DFT results

Ti2CoCuAl4 [R-3m] was studied in revTPSS, where its density of states within about 0.2 eV of the Fermi level equals 0.805 states/eV per atom.
Within optB88-vdW, palladium metaarsenate [#162] is found to have a density of states within about 0.2 eV of the Fermi level of 0.441 states/eV per atom.
Au2Cu3NiGa2 [#38] was studied in MS-PBEl, where its density of states within about 0.2 eV of the Fermi level equals 0.354 states/eV per atom.
NbMoB2 [#38] was studied in MS2, where its density of states within about 0.2 eV of the Fermi level equals 0.391 states/eV per atom and its mean Fermi velocity equals 5.479 10⁵ m/s.
Within EV93, Ti2Nb2MoNi [#99] (under biaxial strain of -3% in the (110) plane) is found to have a density of states within about 0.2 eV of the Fermi level of 1.053 states/eV per atom.
Within GGA-PBEsol, Sn5Ge4Si [Cm] is found to have a density of states within about 0.2 eV of the Fermi level of 0.037 states/eV per atom.
PtLi8 [#139] was studied in WC, where its density of states within about 0.2 eV of the Fermi level equals 0.392 states/eV per atom.
Within HSEsol, Hf3S2Se2Te2 [#156] is found to have a density of states within about 0.2 eV of the Fermi level of 0.097 states/eV per atom.
NiAg6 [R-3m] was studied in LDA, where its density of states within about 0.2 eV of the Fermi level equals 0.391 states/eV per atom.
Ti2Cr [I4/mmm] (-3% biaxial strain in the (001) plane) was studied in HSE06, where its density of states within about 0.2 eV of the Fermi level equals 0.919 states/eV per atom and its mean Fermi velocity equals 5.072 10⁵ m/s.
Within LDA, MoPt2Se6 [#12] is found to have a density of states within about 0.2 eV of the Fermi level of 0.499 states/eV per atom, a spin polarisation near the Fermi level of 14.52 % and a largest spin moment on one atom of 1.165 μB.
Cu4Zn5 [#139] (under biaxial strain of +2% in the (001) plane) was studied in SOGGA, where its density of states within about 0.2 eV of the Fermi level equals 0.238 states/eV per atom.
Within AM05, Sc2W [I4/mmm] (on the lattice of U2W) is found to have a density of states within about 0.2 eV of the Fermi level of 1.231 states/eV per atom and a mean Fermi velocity of 2.570 10⁵ m/s.
LaCdIn2Al4 [#123] (+3% [110] uniaxial strain, lateral dimensions fixed) was studied in GGA-PBEsol, where its density of states within about 0.2 eV of the Fermi level equals 0.376 states/eV per atom, its energy relative to the unstrained cell equals 4.339 meV/atom and its uniaxial stress, positive in tension equals 2.050 GPa.
NbMn2Te6 [#12] (biaxially strained by +1.6% in the (010) plane, cell otherwise fixed) was studied in HSE06, where its density of states within about 0.2 eV of the Fermi level equals 0.373 states/eV per atom, its spin polarisation near the Fermi level equals 68.94 % and its largest spin moment on one atom equals 4.016 μB.
Sc2FeAlC [#123] (pressurized to 6 GPa) was studied in MVS, where its density of states within about 0.2 eV of the Fermi level equals 0.479 states/eV per atom.